DFT results

According to r²SCAN, NaPdSn (Pnma) has a net spin moment of 0.00 Bohr magnetons per atom.
According to r²SCAN, Ti18O17N13 (Amm2) has a net spin moment of 0.00 Bohr magnetons per atom.
At the r²SCAN level, BNaO$_4$Si (#14) shows a net spin moment of 0.00 Bohr magnetons per atom.
At the r²SCAN level, CaHf$_3$Te$_3$Y$_2$ (#139) shows a net spin moment of 0.00 Bohr magnetons per atom.
According to r²SCAN, GeO$_2$SZr$_2$ (#129) has a net spin moment of 0.00 Bohr magnetons per atom.
At the r2SCANh level, ordered CdTe$_{0.75}$Se$_{0.25}$ (#121) shows a net spin moment of 0.00 Bohr magnetons per atom.
According to r²SCAN, BaCl$_2$Ga$_2$Ge$_2$Mg$_3$O$_{10}$ (#2) has a net spin moment of 0.00 Bohr magnetons per atom.
At the r²SCAN level, BaGaLiMgN$_4$Si (#82) shows a net spin moment of 0.00 Bohr magnetons per atom.
According to r2SCAN+rVV10, ordered W$_{0.5}$Mo$_{0.5}$N$_2$H$_2$ (#187) has a net spin moment of 0.00 Bohr magnetons per atom.
At the r2SCAN+rVV10 level, CsSi (cesium monosilicide) (#218) shows a net spin moment of 0.00 Bohr magnetons per atom.
At the r²SCAN level, Ga2Al2Ge4TeSe3 (R3m) shows a net spin moment of 0.00 Bohr magnetons per atom.
According to r2SCAN+U, Ca$_7$Mn$_8$O$_{48}$Si$_{17}$ (#1) has a net spin moment of 0.00 Bohr magnetons per atom.
At the r²SCAN level, CaTh(PO$_4$)$_2$ (calcium thorium phosphate) (#4) shows a net spin moment of 0.00 Bohr magnetons per atom.
According to r2SCAN+rVV10, AgAu$_2$TaTe$_4$ (#156) has a net spin moment of 0.00 Bohr magnetons per atom.
At the HSE06 level, HfO$_3$V (#148) shows a net spin moment of 0.00 Bohr magnetons per atom.
At the r²SCAN level, monoclinic HfNbO4 (C2/m) shows a net spin moment of 0.00 Bohr magnetons per atom.
According to HSE06, AgBO$_2$ (silver metaborate) (#9) has a net spin moment of 0.00 Bohr magnetons per atom.
According to r²SCAN, InGaTe2 (Pbca) has a net spin moment of 0.00 Bohr magnetons per atom.
According to r²SCAN, AgCu$_3$I$_4$ (#215) has a net spin moment of 0.00 Bohr magnetons per atom.
At the r2SCAN+rVV10 level, Hg$_7$Mg$_7$MoS$_8$Se$_8$Zn (#6) shows a net spin moment of 0.00 Bohr magnetons per atom.
At the r²SCAN level, MgGeP2 (I-42d) shows a net spin moment of 0.00 Bohr magnetons per atom.
At the r²SCAN level, LaN$_3$TiYb (#15) shows a net spin moment of 0.00 Bohr magnetons per atom.
According to r²SCAN, Ni3Sn2Sb (Cmcm) has a net spin moment of 0.00 Bohr magnetons per atom.
At the r²SCAN level, antifluorite magnesium germanide shows a net spin moment of 0.00 Bohr magnetons per atom.